Compound & Case & Theory & Remark & Result \\
\hline
reduced-density amorphous InGaZnO₄ (ρ = 5.53 g cm⁻³) & O atom (bonded to 2 Ga and 1 Zn; 3.47 Å from the defect) at an O vacancy (charge +2; the missing O was bonded to 1 In and 3 Zn; nearest metals Zn at 2.1 Å, In at 2.2 Å, Zn at 2.7 Å, Zn at 2.8 Å and Ga at 3.3 Å) & HSE06 on r²SCAN geometries & such values missed their lab check; a learned potential made the glass; the sign means little, as η is near 1 & quadrupole coupling C_Q of ¹⁷O 5.39 MHz \\
a-In–Ga–Zn–O with cation ratio In:Ga:Zn = 10:1:1 & O atom (bonded to 3 In and 1 Ga; 3.35 Å from the defect) at an O vacancy holding two H (charge +2; as one H on metal and a hydroxyl; the missing O was bonded to 3 In and 1 Zn; nearest metals In at 1.9 Å, In at 2.3 Å, Zn at 2.6 Å, In at 2.8 Å and In at 3.4 Å) & LAK on r²SCAN geometries & such values missed their lab check; a learned potential made the glass & quadrupole coupling C_Q of ¹⁷O 2.06 MHz \\
amorphous In-Ga-Zn oxide (In:Ga:Zn = 2:1:2) & O atom (bonded to 2 In and 1 Zn; 3.01 Å from the defect) at an O vacancy holding one H (charge +1; as H on metal; the missing O was bonded to 3 In and 1 Zn; nearest metals Zn at 1.8 Å, In at 2.2 Å, In at 2.4 Å, In at 2.6 Å and In at 3.2 Å) & DFT (r2SCAN) & such values missed their lab check; a learned potential made the glass & quadrupole coupling C_Q of ¹⁷O 4.15 MHz; field-gradient asymmetry η 0.88 \\
glassy In₂O₃ & O atom (bonded to 4 In; 3.73 Å from the defect) at an O vacancy holding two H (charge 0; as two H on metals; the missing O was bonded to 4 In; nearest metals In at 2.0 Å, In at 2.2 Å, In at 2.3 Å, In at 2.6 Å and In at 3.7 Å) & DFT (r2SCAN) & such values missed their lab check; a learned potential made the glass & quadrupole coupling C_Q of ¹⁷O -2.96 MHz; field-gradient asymmetry η 0.50 \\